Simulation summary

MoNiCuAl (No. 47) by DFT (PBE) → E_f -0.05 eV atom⁻¹
YScAl2N4 (Cm) by DFT (PBE) → E_f -1.31 eV atom⁻¹
FeMnB2 (No. 26) by DFT (PBE) (remark: doubtful: it includes the strain energy of another functional's geometry) → E_f -0.44 eV atom⁻¹
NbMoSe2S2 (No. 156), 4 + 4 superlattice by optB88-vdW (remark: doubtful: it includes the strain energy of another functional's geometry) → E_f -0.93 eV atom⁻¹
MgVAsP (No. 187), 2 + 2 superlattice by DFT (PBE) → E_f -0.43 eV atom⁻¹
CuAgAl2Se4 (No. 82), 1 + 1 superlattice by DFT-LDA (remark: doubtful: it includes the strain energy of another functional's geometry) → E_f -0.57 eV atom⁻¹
TaWN (No. 160), 1 + 1 superlattice by DFT (PBEsol) → E_f -0.54 eV atom⁻¹
Zr6AlSn (No. 200) by DFT (PBEsol) → E_f -0.34 eV atom⁻¹
CsKSn2I6 (No. 123), 2 + 2 superlattice by LAK (remark: doubtful: it includes the strain energy of another functional's geometry) → E_f -1.10 eV atom⁻¹
InGaNAs (No. 25) by DFT (PBEsol) → E_f -0.02 eV atom⁻¹
In4AlGaSb6 (No. 156), 2 + 2 superlattice by PET-OMat-S (machine-learned potential) → E_f -0.11 eV atom⁻¹
ZrSiN2O (No. 9) by SevenNet-l3i5 (machine-learned potential) → E_f -1.80 eV atom⁻¹